Calculated properties

crystal; symmetry; system; method; remark; result
LaZn₂PN₄; I4̄2m; mobile electrons; HSE06+SOC; -; "thermopower at 600 K for a doping level of 1e+18 cm⁻³ -444 μV/K; thermopower at 600 K for a doping level of 1e+19 cm⁻³ -251 μV/K; thermopower at 600 K for a doping level of 1e+20 cm⁻³ -97 μV/K"
orthorhombic Sb₂O₃; Pccn; positive charge carriers (holes); HSE06+SOC; -; "thermopower at 600 K for a doping level of 1e+18 cm⁻³ 604 μV/K; thermopower at 600 K for a doping level of 1e+19 cm⁻³ 408 μV/K; thermopower at 600 K for a doping level of 1e+20 cm⁻³ 222 μV/K; thermopower at 600 K for a doping level of 1e+21 cm⁻³ 95 μV/K"
gallium selenide (Ga₂Se₃); I4₁md; positive charge carriers (holes); HSE06+SOC; -; "thermopower at 600 K for a doping level of 1e+18 cm⁻³ 584 μV/K; thermopower at 600 K for a doping level of 1e+19 cm⁻³ 389 μV/K; thermopower at 600 K for a doping level of 1e+20 cm⁻³ 217 μV/K; thermopower at 600 K for a doping level of 1e+21 cm⁻³ 95 μV/K"
CaGaB₃O₇; Cmme; mobile electrons; HSE06+SOC; -; "thermopower at 600 K for a doping level of 1e+18 cm⁻³ -516 μV/K; thermopower at 600 K for a doping level of 1e+19 cm⁻³ -320 μV/K; thermopower at 600 K for a doping level of 1e+20 cm⁻³ -141 μV/K"
zinc tantalum oxide (ZnTa₂O₆); Pbcn; mobile electrons; r2SCAN+SOC; -; "thermopower at 600 K for a doping level of 1e+18 cm⁻³ -696 μV/K; thermopower at 600 K for a doping level of 1e+19 cm⁻³ -498 μV/K; thermopower at 600 K for a doping level of 1e+20 cm⁻³ -301 μV/K; thermopower at 600 K for a doping level of 1e+21 cm⁻³ -123 μV/K"
silver manganese oxide (AgMnO₄); P2₁/c; mobile electrons; r2SCAN+SOC; The undoped crystal's own electrons and holes change the coefficient by 10 μV/K or more up to 10¹⁸ per cm³ at 600 K and up to 10²⁰ at 900 K, and the second set's often at heavier doping and lower temperature too. Those values, of which some even have their sign reversed, hang on the gap, and on giving electrons and holes the same relaxation time. r2SCAN usually makes a gap too narrow. HSE06 gives these bands a gap of 1.41 eV; "thermopower at 600 K for a doping level of 1e+18 cm⁻³ -320 μV/K; thermopower at 600 K for a doping level of 1e+19 cm⁻³ -550 μV/K; thermopower at 600 K for a doping level of 1e+20 cm⁻³ -362 μV/K; thermopower at 600 K for a doping level of 1e+21 cm⁻³ -170 μV/K"
AgTiVO5; C2/c; holes; HSE06+SOC; The holes are so heavy that they may hop rather than move in bands, which the calculation assumes; "thermopower at 600 K for a doping level of 1e+18 cm⁻³ 795 μV/K; thermopower at 600 K for a doping level of 1e+19 cm⁻³ 596 μV/K; thermopower at 600 K for a doping level of 1e+20 cm⁻³ 398 μV/K; thermopower at 600 K for a doping level of 1e+21 cm⁻³ 195 μV/K"
Sr₃O(CO₄); I4/mcm; positive charge carriers (holes); HSE06+SOC; -; "thermopower at 600 K for a doping level of 1e+18 cm⁻³ 711 μV/K; thermopower at 600 K for a doping level of 1e+19 cm⁻³ 513 μV/K; thermopower at 600 K for a doping level of 1e+20 cm⁻³ 322 μV/K; thermopower at 600 K for a doping level of 1e+21 cm⁻³ 167 μV/K"
CdV2O6; C2/m; electrons; r2SCAN+SOC; -; "thermopower at 600 K for a doping level of 1e+18 cm⁻³ -810 μV/K; thermopower at 600 K for a doping level of 1e+19 cm⁻³ -611 μV/K; thermopower at 600 K for a doping level of 1e+20 cm⁻³ -413 μV/K; thermopower at 600 K for a doping level of 1e+21 cm⁻³ -217 μV/K"
calciotantite (CaTa₄O₁₁); -; mobile electrons; r2SCAN+SOC; -; "thermopower at 600 K for a doping level of 1e+18 cm⁻³ -733 μV/K; thermopower at 600 K for a doping level of 1e+19 cm⁻³ -535 μV/K; thermopower at 600 K for a doping level of 1e+20 cm⁻³ -338 μV/K; thermopower at 600 K for a doping level of 1e+21 cm⁻³ -155 μV/K"
Bi4Ta2O11; P-1; holes; r2SCAN+SOC; The holes are so heavy that they may hop rather than move in bands, which the calculation assumes; "thermopower at 600 K for a doping level of 1e+18 cm⁻³ 758 μV/K; thermopower at 600 K for a doping level of 1e+19 cm⁻³ 559 μV/K; thermopower at 600 K for a doping level of 1e+20 cm⁻³ 361 μV/K; thermopower at 600 K for a doping level of 1e+21 cm⁻³ 161 μV/K"
ZrP₂O₇; Pa3̄; mobile electrons; r2SCAN+SOC; -; "thermopower at 600 K for a doping level of 1e+18 cm⁻³ -696 μV/K; thermopower at 600 K for a doping level of 1e+19 cm⁻³ -498 μV/K; thermopower at 600 K for a doping level of 1e+20 cm⁻³ -301 μV/K; thermopower at 600 K for a doping level of 1e+21 cm⁻³ -118 μV/K"
chalcopyrite CuInS2; I-42d; holes; r2SCAN+SOC; The undoped crystal's own electrons and holes change the coefficient by 10 μV/K or more up to 10¹⁹ per cm³ at 600 K and up to 10²⁰ at 900 K, and the second set's often at heavier doping and lower temperature too. Those values, of which some even have their sign reversed, hang on the gap, and on giving electrons and holes the same relaxation time. r2SCAN usually makes a gap too narrow. HSE06 gives these bands a gap of 1.19 eV; "thermopower at 600 K for a doping level of 1e+18 cm⁻³ -91 μV/K; thermopower at 600 K for a doping level of 1e+19 cm⁻³ 451 μV/K; thermopower at 600 K for a doping level of 1e+20 cm⁻³ 317 μV/K; thermopower at 600 K for a doping level of 1e+21 cm⁻³ 141 μV/K"
Rb2CdO2; Pbcn; electrons; HSE06+SOC; -; "thermopower at 600 K for a doping level of 1e+18 cm⁻³ -460 μV/K; thermopower at 600 K for a doping level of 1e+19 cm⁻³ -266 μV/K; thermopower at 600 K for a doping level of 1e+20 cm⁻³ -102 μV/K"
Ba2SrCaSb2O; Immm; electrons; HSE06+SOC; -; "thermopower at 600 K for a doping level of 1e+18 cm⁻³ -417 μV/K; thermopower at 600 K for a doping level of 1e+19 cm⁻³ -227 μV/K; thermopower at 600 K for a doping level of 1e+20 cm⁻³ -82 μV/K"
Sr(ClO₃)₂; Fdd2; mobile electrons; HSE06+SOC; -; "thermopower at 600 K for a doping level of 1e+18 cm⁻³ -737 μV/K; thermopower at 600 K for a doping level of 1e+19 cm⁻³ -539 μV/K; thermopower at 600 K for a doping level of 1e+20 cm⁻³ -342 μV/K; thermopower at 600 K for a doping level of 1e+21 cm⁻³ -155 μV/K"
SrAg2GeS4; I222; electrons; HSE06+SOC; -; "thermopower at 600 K for a doping level of 1e+18 cm⁻³ -424 μV/K; thermopower at 600 K for a doping level of 1e+19 cm⁻³ -234 μV/K; thermopower at 600 K for a doping level of 1e+20 cm⁻³ -102 μV/K"
Sb₂SeS₂; R3̄m; positive charge carriers (holes); HSE06+SOC; -; "thermopower at 600 K for a doping level of 1e+18 cm⁻³ 687 μV/K; thermopower at 600 K for a doping level of 1e+19 cm⁻³ 492 μV/K; thermopower at 600 K for a doping level of 1e+20 cm⁻³ 298 μV/K; thermopower at 600 K for a doping level of 1e+21 cm⁻³ 123 μV/K"
YAuSn; P63mc; holes; HSE06+SOC; -; "thermopower at 600 K for a doping level of 1e+18 cm⁻³ -20 μV/K; thermopower at 600 K for a doping level of 1e+19 cm⁻³ -19 μV/K; thermopower at 600 K for a doping level of 1e+20 cm⁻³ -12 μV/K; thermopower at 600 K for a doping level of 1e+21 cm⁻³ 11 μV/K"
SrCd2Sb2; P-3m1; electrons; r2SCAN+SOC; The undoped crystal's own electrons and holes change the coefficient by 10 μV/K or more up to 10¹⁹ per cm³ at 600 K and up to 10¹⁹ at 900 K, and the second set's often at heavier doping and lower temperature too. Those values hang on the gap, and on giving electrons and holes the same relaxation time. r2SCAN usually makes a gap too narrow. HSE06 gives these bands a gap of 0.40 eV; "thermopower at 600 K for a doping level of 1e+18 cm⁻³ -171 μV/K; thermopower at 600 K for a doping level of 1e+19 cm⁻³ -227 μV/K; thermopower at 600 K for a doping level of 1e+20 cm⁻³ -81 μV/K"
SnTa2O6; C2/c; electrons; r2SCAN+SOC; -; "thermopower at 600 K for a doping level of 1e+18 cm⁻³ -762 μV/K; thermopower at 600 K for a doping level of 1e+19 cm⁻³ -563 μV/K; thermopower at 600 K for a doping level of 1e+20 cm⁻³ -364 μV/K; thermopower at 600 K for a doping level of 1e+21 cm⁻³ -163 μV/K"
CuIn2PS2; I-4m2; holes; r2SCAN+SOC; The undoped crystal's own electrons and holes change the coefficient by 10 μV/K or more up to 10¹⁸ per cm³ at 300 K, up to 10¹⁹ at 600 K and up to 10²⁰ at 900 K, and the second set's often at heavier doping and lower temperature too. Those values, of which some even have their sign reversed, hang on the gap, and on giving electrons and holes the same relaxation time. r2SCAN usually makes a gap too narrow. HSE06 gives these bands a gap of 0.97 eV; "thermopower at 600 K for a doping level of 1e+18 cm⁻³ -129 μV/K; thermopower at 600 K for a doping level of 1e+19 cm⁻³ 204 μV/K; thermopower at 600 K for a doping level of 1e+20 cm⁻³ 294 μV/K; thermopower at 600 K for a doping level of 1e+21 cm⁻³ 135 μV/K"
double perovskite NaBa₂IO₆; -; positive charge carriers (holes); HSE06+SOC; -; "thermopower at 600 K for a doping level of 1e+18 cm⁻³ 829 μV/K; thermopower at 600 K for a doping level of 1e+19 cm⁻³ 630 μV/K; thermopower at 600 K for a doping level of 1e+20 cm⁻³ 432 μV/K; thermopower at 600 K for a doping level of 1e+21 cm⁻³ 235 μV/K"
tetragonal spinel Zn₂GeO₄; -; mobile electrons; r2SCAN+SOC; -; "thermopower at 600 K for a doping level of 1e+18 cm⁻³ -413 μV/K; thermopower at 600 K for a doping level of 1e+19 cm⁻³ -222 μV/K; thermopower at 600 K for a doping level of 1e+20 cm⁻³ -75 μV/K"